When NiGaP (F-43m, no. 216) is calculated with DFT (LDA), the elastic constant C44 is 44.47 GPa, the Poisson's ratio (Hill average) is 0.396, the longitudinal speed of sound in a polycrystal is 5.508 km/s, the transverse speed of sound in a polycrystal is 2.289 km/s and the elastic Debye temperature is 323.8 K.
We ran PET-OMat-S (machine-learned potential) on In7P5As2 (R3m, no. 160) and found that its elastic constant C44 is 25.66 GPa, its Poisson's ratio (Hill average) is 0.273, its Vickers hardness (empirical estimate) is 4.430 GPa, its longitudinal speed of sound in a polycrystal is 4.419 km/s, its transverse speed of sound in a polycrystal is 2.470 km/s and its elastic Debye temperature is 271.7 K.
When Mg2STe (P3m1, no. 156) is calculated with PET-OMAD-S (machine-learned potential), the elastic constant C44 is 8.97 GPa, the Poisson's ratio (Hill average) is 0.379, the longitudinal speed of sound in a polycrystal is 4.271 km/s, the transverse speed of sound in a polycrystal is 1.883 km/s and the elastic Debye temperature is 209.6 K.
When Li3WO3F3 (R3) is calculated with PET-OMat-S+D3(BJ) (machine-learned potential), the elastic constant C44 is 23.33 GPa, the Poisson's ratio (Hill average) is 0.288, the longitudinal speed of sound in a polycrystal is 4.707 km/s, the transverse speed of sound in a polycrystal is 2.570 km/s and the elastic Debye temperature is 390.7 K.
We ran DFT-PBEsol on In3TeSeS (P3m1) and found that its elastic constant C44 is 17.03 GPa, its Drude plasma energy (mean over directions) is 5.351 eV, its Drude plasma energy (in the basal plane) is 5.211 eV, its Drude plasma energy (along c) is 5.620 eV, its resistivity times mean free path, ρλ (mean over directions) is 14.15 10⁻¹⁶ Ω m² and its resistivity times mean free path, ρλ (in the basal plane) is 14.55 10⁻¹⁶ Ω m².
We ran PET-OMat-S (machine-learned potential) on AgSn4 (I4/mmm) and found that its elastic constant C44 is 3.21 GPa and its Poisson's ratio (Hill average) is 0.424.
When Al8P7As (R3m) is calculated with PET-OMAD-S (machine-learned potential), the elastic constant C44 is 36.93 GPa, the Poisson's ratio (Hill average) is 0.279, the Vickers hardness (empirical estimate) is 6.320 GPa, the longitudinal speed of sound in a polycrystal is 7.335 km/s, the transverse speed of sound in a polycrystal is 4.060 km/s and the elastic Debye temperature is 490.1 K.
When Mg4IrNiIn2 (P-6m2, no. 187) is calculated with MACE-MPA-0 (machine-learned potential), the elastic constant C44 is 27.91 GPa, the Poisson's ratio (Hill average) is 0.320, the longitudinal speed of sound in a polycrystal is 4.115 km/s, the transverse speed of sound in a polycrystal is 2.119 km/s and the elastic Debye temperature is 262.7 K.
We ran MACE-MPA-0 (machine-learned potential) on Mg2TaPt3 (P4/mmm, no. 123) and found that its elastic constant C44 is 92.11 GPa, its Poisson's ratio (Hill average) is 0.295, its longitudinal speed of sound in a polycrystal is 4.181 km/s, its transverse speed of sound in a polycrystal is 2.255 km/s and its elastic Debye temperature is 297.1 K.
We ran PET-MAD-S 1.6 (machine-learned potential) on MoPt3Cu2 (P4/mmm, no. 123) and found that its elastic constant C44 is 123.6 GPa, its Poisson's ratio (Hill average) is 0.290, its longitudinal speed of sound in a polycrystal is 4.559 km/s, its transverse speed of sound in a polycrystal is 2.478 km/s and its elastic Debye temperature is 340.8 K.
When Ga5PSb4 (R3m, no. 160) is calculated with PET-OMat-S (machine-learned potential), the elastic constant C44 is 26.44 GPa, the Poisson's ratio (Hill average) is 0.244, the Vickers hardness (empirical estimate) is 4.452 GPa, the longitudinal speed of sound in a polycrystal is 4.128 km/s, the transverse speed of sound in a polycrystal is 2.401 km/s and the elastic Debye temperature is 260.8 K.
When V2MoAu (P4/mmm, no. 123) is calculated with PET-OMAD-S (machine-learned potential), the elastic constant C44 is 78.68 GPa, the Poisson's ratio (Hill average) is 0.333, the longitudinal speed of sound in a polycrystal is 5.158 km/s, the transverse speed of sound in a polycrystal is 2.580 km/s and the elastic Debye temperature is 353.5 K.